Ba₃GeO₅ in I4/mcm, #140 by hybrid DFT (HSE06) → calculated lowest direct bandgap 4.58 eV, mass per unit volume 6.02 g cm⁻³, ΔE vs. competing phases 6 meV atom⁻¹ [observed: Ba3GeO5 (tetragonal): density 5.79 g/cm³]
KCuHfTe3 in Cmcm by r2SCAN+rVV10 → magnetic moment per atom 0.0 μ_B/atom
Ac₂HgS₄ in I-42d, #122 by DFT (r2SCAN) → compression modulus 43 GPa
Na₂HfTe₃ in C2/m, #12, (111) face by r2SCAN+rVV10 → surface formation energy 0.5 J/m^2
CeZr3O8 in I-42m by DFT (r2SCAN) → atomic volume 12 A^3/atom
FeVTe₂ in P-3m1, #164 by hybrid DFT (HSE06) → formation energy per atom -0.7 eV per atom
primitive tetragonal YRh₄B₄ by DFT (r2SCAN) → shear modulus G 103 GPa, E 270 GPa
Na2CuO2 in Immm by DFT (r2SCAN) → formation energy per atom -1.2 eV per atom
LiBeN in P2₁/c, #14, neutral vacancy on the nitrogen sublattice, N-rich by DFT (r2SCAN) → formation enthalpy 5.2 eV
3R-NbSe₂ in R3m, #160 by r2SCAN+rVV10 (remark: the magnetic order is undecided) → site magnetic moment (max.) 0.54 Bohr magnetons, saturation magnetic polarisation Js 0.15 T, magnitude of the spin polarisation P at the Fermi energy 71 %, energy advantage of parallel spin alignment over the best alternative arrangement 3 meV per magnetic atom
inverse spinel NiFe₂O₄ in Imma, #74, neutral vacancy on the oxygen sublattice, O-rich by r2SCAN+U → formation enthalpy 4.1 eV
Tc3Ni in Pm-3m by DFT (r2SCAN) → compression modulus 305 GPa
UZrC₂ in R-3m, #166, (10-14) face by DFT (PBEsol) → surface formation energy 1.8 J/m^2
AuInO2 in P63/mmc, neutral O vacancy by DFT (r2SCAN) → M_tot(with vacancy) − M_tot(pristine) 0.00 Bohr magnetons
FeGa₃ in P4₂/mnm, #136, interstitial beryllium by DFT (r2SCAN) → ΔV on adding one Be atom 9.0 Å^3, Be-induced change in net cell magnetic moment (one atom added) 1.94 Bohr magnetons
HfMoN₂ in Pnma, #62, (112) face by DFT (r2SCAN) → work function 4.1 eV